Q: What does PBEsol on HSE06 geometries give for a Mg dopant on an In site in bixbyite In2O3 (charge 0, spin 1/2, on the In site with 6 O at a mean 2.19 Å, about C2 symmetry, nucleus: In with 6 O at 2.12 to 2.24 Å, 4.99 Å from the atom with the most spin, mean of 2 alike) (remark: a lower, rearranged state exists)?
A: The quadrupole coupling eQVzz/h of ¹¹⁵In is -120 MHz and the net spin on the atom (in its Voronoi cell) is 0.000 electrons.

Task: estimate the DD-PBE0 on HSE06 geometries result for a Sn–vacancy defect pair (Sn(In)–V(In)) in monoclinic InGaZnO4 (P2/m) (Ga and Zn ordered in rows, charge -1, spin 1/2, on the In site with 6 O at a mean 2.19 Å and the In site with 6 O at a mean 2.19 Å, about C1 symmetry, nucleus: In with 6 O at 2.14 to 2.22 Å, 5.07 Å from the atom with the most spin) (remark: the sign means little, as η is near 1).
Answer: quadrupole coupling eQVzz/h of ¹¹⁵In 157 MHz